r2SCAN+rVV10 gives an uncharged 180° domain wall in an NbOI2-type monolayer of NbOI2 (started within a pair of chains, two walls per 4 cells) (remark: not checked against measurements; the wall may be at a saddle, and functionals differ widely) a wall energy (negative if stripes are preferred) of 0.54 meV/Å, a wall width (from the steepest gradient between rows) of 3.2 Å and a peak polar displacement between the walls as a share of the uniform layer's of 1.